{"compound": "the reaction cyclo[CH2CH2CH2CH2CH]* → cyclo[CH2CH2CH2CHCH]* + H* on Si-terminated C54-TiSi2(111)", "method": "r2SCAN+rVV10//rev-vdW-DF2", "remark": "the same calculation in rev-vdW-DF2 missed its lab check", "reaction barrier measured from the adsorbed reactant [eV]": 1.35}
{"compound": "BH2(a) → BH(a) + H(a) on the Ru(0001) facet", "method": "r2SCAN+rVV10//rev-vdW-DF2", "remark": "the same calculation in rev-vdW-DF2 missed its lab check", "reaction barrier measured from the adsorbed reactant [eV]": 0.23}
{"compound": "reaction Rh(acac)(cod)* → Rh(cyclo[CH2CH2CHCHCH2CHCHCH])(acac)* + H* on Rh(111) precovered with 3.8 NH per nm²", "system": "1.57 nm² cell, acac: acetylacetonate, cod: 1,5-cyclooctadiene", "method": "RPBE//rev-vdW-DF2", "remark": "the reactant is unbound in this method, so this means little", "reaction barrier measured from the adsorbed reactant [eV]": 1.33}
{"compound": "the reaction CF2O* → CFO* + F* on W(110)", "method": "optB88-vdW//rev-vdW-DF2", "remark": "the same calculation in rev-vdW-DF2 missed its lab check; the saddle is mainly another motion than the bond's breaking", "reaction barrier measured from the adsorbed reactant [eV]": 0.19, "energy of the activated complex relative to the reactant in the gas phase [eV]": -1.16}